formula; symmetry; system; functional; remark; result
amorphous phase of Zr2Al2O7; -; -; r2SCAN+rVV10; a learned potential made the glass; volumetric mass density 4.74 g/cm^3
solid Ru(C9H12)(C6H10)(CO) (C9H12 has SMILES C1=CC2CC=CC(C1)C2, C6H10 has SMILES C=C(C)C(=C)C); -; crystalline molecular solid, P-1 symmetry, primitive-cell Z = 2; rev-vdW-DF2; -; ρ_calc 1.654 g/cm^3
wurtzite-structure AlN with 33.3% of its cation sites occupied by La; -; (0001) epitaxial film, -1% biaxial strain, alloy modeled by one Al32La16N48 SQS; r2SCAN+rVV10; -; "crystal density 4.931 g/cm^3; effective frequency of polar phonons polarized perpendicular to c 411 cm^-1; effective polar phonon frequency along c 391 cm^-1"
P21/c-phase Hf0.5Zr0.5O2 with 6.25% of cation sites La, 3.12% of cation sites Si and 1.56% of O sites vacant to compensate charge; -; zero stress, one Zr15Hf14La2SiO63 special quasirandom structure (SQS); r2SCAN+rVV10; -; "crystal density 7.579 g/cm^3; effective frequency of the polar lattice vibrations 320 cm^-1"
germanium-doped tetragonal-phase ZrO2 (P42/nmc), doping level 6.25% of cation sites; -; on a (001) polar-phase template at 0% epitaxial strain, in its own energetically favored orientation, one Zr30Ge2O64 quasirandom configuration; r2SCAN+rVV10; -; "crystal density 5.993 g/cm^3; effective frequency of the polar lattice vibrations 232 cm^-1"
monoclinic (P21/c) Hf0.5Zr0.5O2 with Lu on 6.25% of the cation sites and Ta on 6.25% of the cation sites; -; stress-free, one quasi-random Hf14Zr14Lu2Ta2O64 cell; r2SCAN+rVV10; -; "crystal density 8.255 g/cm^3; effective frequency of the polar lattice vibrations 343 cm^-1"
solid Zr(C8H9)(C7H7) (C8H9 has SMILES C=CCc1ccc[cH-]1, C7H7 has SMILES C1=CC=C[CH-]C=C1); -; molecular crystal, SG P21/c, 4 f.u./primitive cell, disordered structure treated as ordered; rev-vdW-DF2; -; "ρ_calc 1.576 g/cm^3; lattice parameter along the unique axis 8.019 Å"
wurtzite Al0.75Sc0.25N with Be on 18.8% of the cation sites and compensating vacancies on 6.25% of the N sites; -; stress-free, one quasi-random Al27Sc12Be9N45 cell; r2SCAN+rVV10; -; "crystal density 3.132 g/cm^3; effective frequency of polar phonons polarized perpendicular to c 605 cm^-1; effective polar phonon frequency along c 456 cm^-1"
Ba-doped, O-deficient tetragonal Hf0.5Zr0.5O2 (P42/nmc) with Ba on 3.12% of cation sites and compensating vacancies on 1.56% of O sites; -; on a (001) polar-phase template at -1% epitaxial strain, in its own energetically favored orientation, one Zr16Hf15BaO63 quasirandom configuration; r2SCAN+rVV10; the tetragonal cell is distorted, and is tetragonal only on average; "crystal density 8.168 g/cm^3; effective frequency of the polar lattice vibrations 247 cm^-1"
Sc-doped, O-deficient tetragonal HfO2 (P42/nmc) with Sc on 12.5% of cation sites and compensating vacancies on 3.12% of O sites; -; on a (001) polar-phase template at -2% epitaxial strain, in its own energetically favored orientation, one Hf28Sc4O62 quasirandom configuration; r2SCAN+rVV10; the tetragonal cell is distorted, and is tetragonal only on average; "crystal density 9.886 g/cm^3; effective frequency of the polar lattice vibrations 238 cm^-1"
wurtzite AlN with Sc on 33.3% of the cation sites; -; (0001) film at +1% biaxial strain, one quasi-random Al32Sc16N48 cell; r2SCAN+rVV10; -; "crystal density 3.368 g/cm^3; effective frequency of polar phonons polarized perpendicular to c 605 cm^-1; effective polar phonon frequency along c 472 cm^-1"
solid Rh(C13H19)(cod) (C13H19 has SMILES C=C(C)[CH-]C1=CCC2CC1C2(C)C); -; molecular crystal, space group P21, 4 formula units per primitive cell, hypothetical packing copied from the Ir analogue; rev-vdW-DF2; -; "ρ_calc 1.477 g/cm^3; lattice parameter along the unique axis 24.232 Å"
tetragonal (P42/nmc) HfO2; -; clamped to the polar phase's (101) plane at 0% biaxial strain, in its own lowest orientation; r2SCAN+rVV10; -; "crystal density 10.630 g/cm^3; effective frequency of the polar lattice vibrations 153 cm^-1"
tetragonal TaAl3; No. 139; disorder due to antisite defects, DO22 structure, LRO = 0.75, vs. 1 when fully ordered and 0 for random site occupancy; DFT-PBEsol; -; "crystal density 6.82 g/cm^3; ΔV/V0 vs. the defect-free crystal with equal site count (uncertainty ≥ 0.5 percentage points) 2.2 %"
polar orthorhombic (Pca21) Hf0.5Zr0.5O2 with Yb on 6.25% of the cation sites and compensating vacancies on 1.56% of the O sites; -; stress-free, one quasi-random Hf15Zr15Yb2O63 cell; r2SCAN+rVV10; -; "crystal density 8.296 g/cm^3; effective frequency of the polar lattice vibrations 305 cm^-1"
solid Zr2(NMe2)6I2; -; crystalline molecular solid, P-1 symmetry, primitive-cell Z = 2; rev-vdW-DF2; -; ρ_calc 2.013 g/cm^3